When TaGaO4 (space group Cmmm) is calculated with WC, the hole effective mass (harmonic mean over directions) is 1.734 m_0.

We ran MACE-MPA-0 (machine-learned potential) on Ga6InP7 (space group R3m) (+1% equibiaxial strain in (0001)) and found that its volume is 22.0 Å³ per atom.

We ran DFT-LDA on SnSi4C5 (space group R3m) and found that its hole effective mass (harmonic mean over directions) is 0.592 m_0.

We ran r2SCAN meta-GGA on half-Heusler IrHfSb (space group F-43m) (remark: doubtful: two programs disagree under PBEsol) and found that its calculated lowest direct band-gap energy E_dir is 1.350 eV.

We ran HSE06 hybrid DFT on HfCaSi2O7 (space group C2) and found that its calculated band-gap energy is 6.95 eV.

We ran r2SCAN meta-GGA on In2GaAsSb2 (space group P3m1) (-0.75% biaxial strain in the (0001) plane) and found that its volume is 30.5 Å³ per atom.

We ran PET-OMat-S (machine-learned potential) on GaNb4GeC2 (space group P-6m2) and found that its K_0 is 184 GPa.

When Au2Pt3 (space group P-3m1) (+1% equibiaxial strain in (11-20)) is calculated with mBEEF, the density of states N(E) averaged over approximately E_F ± 0.2 eV is 0.849 states/eV per atom, the total energy per atom referenced to zero strain is 2.846 meV/atom and the direction-averaged in-plane stress σ_ip (positive for tension) is 3.038 GPa.

When AgCs2PBr6 (space group Fm-3m) is calculated with r2SCAN meta-GGA, the average electron effective mass is 0.25 m_0.

We ran r2SCAN+SOC on In2RhY (space group Cmcm) (-0.8% equibiaxial strain in (100)) and found that its volume is 21.5 Å³ per atom.

We ran MACE-MPA-0 (machine-learned potential) on AlRhCaSi2 (space group I-4m2) and found that its modulus of rigidity (Hill average) is 53.72 GPa, its Hill Young's modulus E_H is 139.3 GPa, its single-crystal elastic constant C11 is 164.7 GPa, its single-crystal elastic constant C12 is 73.05 GPa, its single-crystal elastic constant C13 is 90.36 GPa and its single-crystal elastic constant C33 is 198.2 GPa.

We ran r2SCAN+SOC on chalcopyrite GaInSb2 and found that its enthalpy of formation is -0.23 eV per atom.

When In2NiAgAu2 (space group C2) is calculated with DFT (PBEsol), the enthalpy of formation is -0.05 eV per atom.

When Ba2ZrTiN4 (space group P4mm) (+2.4% biaxial strain in the (001) plane) is calculated with HSE06 hybrid DFT, the ε_zz (z normal to the (001) plane) is -2.409 %.

When PdNbTi2 (space group Fm-3m) is calculated with PBEsol+DMFT, the highest long-lived on-site d-electron moment in the paramagnetic (PM) phase is 0.227 Bohr magnetons, the highest instantaneous on-site magnetic moment of the d electrons is 1.780 Bohr magnetons and the m*/m_band is 1.171.

When SnHf2 (space group I4/mmm) (in the unit cell of Ti2Sn) is calculated with DFT (PBEsol) (remark: without LO-TO splitting), the highest optical phonon frequency at Γ is 202 cm⁻¹.

When InAl2Ir3Ru3Zr3 (space group Imm2) is calculated with optB86b-vdW (remark: doubtful: it includes the strain energy of another functional's geometry), the enthalpy of formation is -0.77 eV per atom.

We ran PET-OMat-S+D3(BJ) (machine-learned potential) on Al3PAs2 (space group I-4m2) and found that its minimum optical phonon frequency ω_min at the Γ point (imaginary modes negative) is 84.28 cm⁻¹, its direction-averaged lattice contribution to the thermal conductivity at room temperature is 47.22 W m⁻¹ K⁻¹, its κ_L (⊥ c, 300 K) is 52.17 W m⁻¹ K⁻¹ and its lattice thermal conductivity (κ_xx + κ_yy + κ_zz)/3 at room temperature with one isotope per element is 47.22 W m⁻¹ K⁻¹.

We ran r2SCAN meta-GGA on GaInZnTe2S2 (space group P1) and found that its volume is 27.3 Å³ per atom.

When WSe3 (space group Pbcm) is calculated with DFT (PBEsol), the volume is 37.7 Å³ per atom.

When Sb2S5 (space group C2/c) is calculated with DFT-LDA, the enthalpy of formation is 0.04 eV per atom.

We ran PBEsol+DMFT on AlTiSc2C (space group P4/mmm) and found that its highest long-lived on-site d-electron moment in the paramagnetic (PM) phase is 0.168 Bohr magnetons, its highest instantaneous on-site magnetic moment of the d electrons is 1.585 Bohr magnetons and its m*/m_band is 1.122.

We ran PBEsol+DMFT on ZnFe6Ge (space group P4/mmm) and found that its highest long-lived on-site d-electron moment in the paramagnetic (PM) phase is 1.864 Bohr magnetons and its highest instantaneous on-site magnetic moment of the d electrons is 2.356 Bohr magnetons.

We ran DFT (PBEsol) on Ga4Zn2InMgBa2 (space group C222) (-1% equibiaxial strain in (001)) and found that its total energy per atom referenced to zero strain is 1.501 meV/atom and its direction-averaged in-plane stress σ_ip (positive for tension) is -1.050 GPa.